Simulation summary

## α-cristobalite SiO2(101) with 4.9 single silanols per nm², gain peak (mostly the antisymmetric Si-O stretch of O bonded to two Si) in the infrared difference spectrum (after less before, reacting groups only, field normal to the surface, 20 cm-1 line width) of the step O-H* + SiMe3Cl → O-SiMe2Cl* + CH4, 1.6 nm² cell
r2SCAN+rVV10 results
remark: not checked against measurements; the product may have lower forms
IR intensity gained per cell (single-line equivalent at equal height): 330 km/mol

## H-terminated Si(100)-(2×1) (one H per dimer atom), gain peak (mostly the antisymmetric deformation of CH3 bonded to C) in the infrared difference spectrum (after less before, reacting groups only, field normal to the surface, 20 cm-1 line width) of the step Si-H* + Hf(NEtMe)4 → Si-NEtMe* + HfH(NEtMe)3, 1.2 nm² surface cell
r2SCAN+rVV10 results
remark: not checked against measurements; this method's intensities are noisy on Si and Ge, and weak ones by twofold or more; the product may have lower forms
IR intensity gained per cell (single-line equivalent at equal height): 6.3 km/mol